| formula | space group | system | functional | remark | N adsorption energy (RPBE) [eV] |
|---|---|---|---|---|---|
| ZrRe<sub>4</sub>Ge<sub>2</sub> | P4<sub>2</sub>/mnm, no. 136 | - | RPBE | −0.53 eV on another face | -1.14 |
| Lu<sub>2</sub>CoRuGa<sub>2</sub> | Pmc2<sub>1</sub>, no. 26 | (011) slab | RPBE | - | -0.90 |
| Pa<sub>2</sub>ZrN<sub>3</sub> | P-3m1, no. 164 | (10-14) slab | RPBE | - | -1.16 |
| Y<sub>2</sub>Al<sub>2</sub>Si<sub>2</sub>As | R-3m, no. 166 | (01-15) slab | RPBE | - | -0.23 |
| CaLuTl<sub>2</sub> | P4/mmm, no. 123 | (100) slab | RPBE | - | -1.15 |
| UZr<sub>3</sub>C<sub>4</sub> | Cmmm, no. 65 | (021) slab | RPBE | - | -0.82 |
| DyTm<sub>2</sub>Ru<sub>2</sub>GaGe<sub>2</sub> | Cmcm, no. 63 | (010) slab | RPBE | - | -1.14 |